According to r²SCAN+rVV10, the reaction SiH2* → SiH* + H* (decomposition of an adsorbed fragment; the group's H moves to a surface Si atom that is bonded to its site) bridging neighbouring atoms of two dimers in one row (Si and Si) on otherwise clean silicon(001)-2×1 with one germanium atom in the nearest like top site not bonded to the site (2.36 nm² surface cell) (remark: the reference surface relaxed to a lower form) has a ZPE contribution to the activation energy of -0.09 eV and a ZPE correction to the reaction energy of -0.01 eV.